DFT results

Na2UO4 (space group Pbam)
functional: DD-r2SCANH+SOC
calculated smallest direct gap: 4.866 eV

Ba$_{2}$CuAgSb$_{2}$ (barium copper silver antimonide) (space group P-6m2, hexagonal), -2% [11-20] uniaxial strain
functional: B3PW91
calculated smallest direct gap: 1.167 eV

NF (space group P-1)
functional: rev-vdW-DF2
remark: doubtful
calculated smallest direct gap: 3.190 eV

Hg$_{3}$MgTe$_{4}$ (mercury magnesium telluride) (space group R3m, rhombohedral)
functional: HSE12
calculated smallest direct gap: 0.692 eV